We ran HSE06+D3(BJ)//r2SCAN+rVV10 on a single W adatom on bare MgO(100) (unreacted with the surface) (remark: the same calculation in r2SCAN+rVV10 missed its lab check) and found that its adatom binding energy Eb, free-atom reference (positive = bound) is 1.70 eV.